We ran HSE on ErRu2Si2 (I4/mmm) and found that its computed E<sub>gap</sub> is 0.00 eV.
We ran HSE on a (100)-oriented CaPb<sub>4</sub>S<sub>5</sub> surface (Immm, no. 71) (8.3 Å thick film) and found that its computed E<sub>gap</sub> is 2.28 eV.